HCOOH on acac-precovered Mo(110) (2.3 acac/nm²), 1.75 nm² cell, acac: acetylacetonate; rev-vdW-DF2 (remark: the layer has a lower arrangement that the search missed); closest O(ads)–Mo(surf) contact: 2.15 Å; closest C(ads)–Mo(surf) contact: 2.34 Å; maximum O–C bond distance in the adsorbate: 1.46 Å; C–H bond length in the adsorbate: 1.10 Å; O–H bond length in the adsorbate: 0.98 Å